DFT results

crystal; symmetry; theory; bulk modulus K [GPa]
Yb2In; Pnma; r2SCAN; 36
ZrCr6Ge6; Amm2; r2SCAN; 88
Sc2Zr8O19; P-4m2; r2SCAN; 206
ThRh2B2C; I4/mmm; r2SCAN; 230